DFT results

Crystal  Case  Functional  Remark  Result
amorphous Si3N4 with 4.3 NH2 and 4.3 NH per nm²  reaction N-H* + MoO2Br2 → N-MoO2Br* + HBr, 1.16 nm² cell, gas at 10 Pa  transition-state theory on r2SCAN+rVV10  this method missed its lab check on sticking probabilities; its edge-sharing tetrahedra may be unusually reactive; one patch of a glass that a learned potential made; the adsorbed by-product has given its proton to another atom; the slab has a lower form; with estimated vibrations  log10 of the net rate per site in s⁻¹ at 150 °C, for this reaction in the absence of competing ones 0.9; log10 of the net rate per site in s⁻¹ at 250 °C, for this reaction in the absence of competing ones 3.1; log10 of the net rate per site in s⁻¹ at 350 °C, for this reaction in the absence of competing ones 3.0; log10 of the net rate per site in s⁻¹ at 450 °C, for this reaction in the absence of competing ones 2.8
pristine W(110)  reaction C4H9* + NH3 → C4H10 + NH2* at a full inhibitor layer of butanethiol (bound by BuSH → C4H9* + S* + ½ H2; 2.7 per nm²), 1.48 nm² surface unit cell, gas-phase pressure of 10 Pa  transition-state theory on r2SCAN+rVV10  this method missed its lab check on layers' densities and losses; includes a rearrangement of the surface; the loss may only thin the layer  log10 of the net rate per site in s⁻¹ at 150 °C, for this reaction in the absence of competing ones -6.9; log10 of the net rate per site in s⁻¹ at 250 °C, for this reaction in the absence of competing ones -5.3; log10 of the net rate per site in s⁻¹ at 350 °C, for this reaction in the absence of competing ones -4.1; log10 of the net rate per site in s⁻¹ at 450 °C, for this reaction in the absence of competing ones -3.3
a-SiO2 with a surface OH coverage of 4.1 per nm²  reaction O-H* + Ru(EtCp)(NC4H4) → O-Ru(EtCp)* + pyrrole (Ru(EtCp)(NC4H4) = (ethylcyclopentadienyl)(pyrrolyl)ruthenium), 1.45 nm² surface unit cell, gas-phase pressure of 10 Pa  transition-state theory on optB88-vdW//r2SCAN+rVV10  r2SCAN+rVV10 missed its lab check on sticking probabilities; a lower path may exist; an upper limit; one patch of a glass that a learned potential made; the slab has a lower form  log10 of the net rate per site in s⁻¹ at 150 °C, for this reaction in the absence of competing ones -4.0; log10 of the net rate per site in s⁻¹ at 250 °C, for this reaction in the absence of competing ones 0.3; log10 of the net rate per site in s⁻¹ at 350 °C, for this reaction in the absence of competing ones 2.0; log10 of the net rate per site in s⁻¹ at 450 °C, for this reaction in the absence of competing ones 2.2
a-HfO2 with a surface OH coverage of 6.7 per nm²  reaction CH3S* + H* → MeSH at a full inhibitor layer of methanethiol (bound by MeSH + OH* → CH3S* + H2O; 3.3 per nm²), in-plane cell area 1.19 nm²  transition-state theory on ωB97M-V//r2SCAN+rVV10  r2SCAN+rVV10 missed its lab check on layers' densities and losses; an unconfirmed saddle; one patch of a glass that a learned potential made; with estimated vibrations  log10 of the net rate per site in s⁻¹ at 150 °C, for this reaction in the absence of competing ones -8.1; log10 of the net rate per site in s⁻¹ at 250 °C, for this reaction in the absence of competing ones -3.3; log10 of the net rate per site in s⁻¹ at 350 °C, for this reaction in the absence of competing ones -0.1; log10 of the net rate per site in s⁻¹ at 450 °C, for this reaction in the absence of competing ones 2.3
pristine Ru(0001)  reaction HfCp(NMe2)3 → C11H22HfN3* + H* (by C-H scission; HfCp(NMe2)3 = (cyclopentadienyl)tris(dimethylamido)hafnium) at a full inhibitor layer of 2,2,6,6-tetramethyl-3,5-heptanedione (enol) (bound by Hthd → C11H19O2* + ½ H2; 1.9 per nm²), less one molecule per cell,, 1.57 nm² surface unit cell, gas-phase pressure of 10 Pa  transition-state theory on optB88-vdW//r2SCAN+rVV10  not checked against measurements; assumes that the H is carried off; the inhibitors move aside, over an unknown barrier; with estimated vibrations  log10 of the net rate per site in s⁻¹ at 150 °C, for this reaction in the absence of competing ones 3.7; log10 of the net rate per site in s⁻¹ at 250 °C, for this reaction in the absence of competing ones 4.1; log10 of the net rate per site in s⁻¹ at 350 °C, for this reaction in the absence of competing ones 3.9
clean (100)-oriented TiN surface  reaction Mo(cht)(CO)3 → MoC10H8O3* (in which its C bonds to the surface's N; Mo(cht)(CO)3 = tricarbonyl(cycloheptatriene)molybdenum), 1.16 nm² surface unit cell, gas-phase pressure of 10 Pa  transition-state theory on optB88-vdW//r2SCAN+rVV10  r2SCAN+rVV10 missed its lab check on sticking probabilities; the adsorbed molecule has a nearly broken bond; the product can fall back, so it assumes a further step that takes 1 s; with estimated vibrations  log10 of the net rate per site in s⁻¹ at 150 °C, for this reaction in the absence of competing ones -8.4; log10 of the net rate per site in s⁻¹ at 250 °C, for this reaction in the absence of competing ones -6.8; log10 of the net rate per site in s⁻¹ at 350 °C, for this reaction in the absence of competing ones -5.7; log10 of the net rate per site in s⁻¹ at 450 °C, for this reaction in the absence of competing ones -5.8
a-Al2O3 with a surface OH coverage of 7.2 per nm²  reaction O-H* + AlMe2(OiPr) → O-AlMe(OiPr)* + CH4 (AlMe2(OiPr) = isopropoxodimethylaluminium) at a full inhibitor layer of bis(dimethylamino)dimethylsilane (bound by SiMe2(NMe2)2 + H* → SiC4H12N* + C2H7N; 1.8 per nm²), 1.11 nm² surface unit cell, gas-phase pressure of 10 Pa  transition-state theory on r2SCAN+rVV10  not checked against measurements; one patch of a glass that a learned potential made; the slab has a lower form; with estimated vibrations  log10 of the net rate per site in s⁻¹ at 150 °C, for this reaction in the absence of competing ones 1.6; log10 of the net rate per site in s⁻¹ at 250 °C, for this reaction in the absence of competing ones 3.7; log10 of the net rate per site in s⁻¹ at 350 °C, for this reaction in the absence of competing ones 3.7